half-Heusler ZrRuSb, (110) surface plane, 6.6 Å thick layer | DFT-r2SCAN | work function 3.86 eV
D019 WCo3 in P63/mmc | r2SCAN+rVV10 | electronic density of states near the Fermi level (within about 0.4 eV) 0.596 states/eV per atom | spin polarization ratio near the Fermi energy -1.57 % | largest on-site spin moment 0.758 μ_B
Al6 Pt1 Sr1 in P4/mmm, No. 123 | DFT-PBEsol | volume 19.8 Å³/atom
Nb3 Se4 in P6_3/m, No. 176, lithium on the niobium site, substitution level 1/12 | SOGGA (remark: doubtful: it includes the strain energy of another functional's geometry) | ΔE_sub 0.41 eV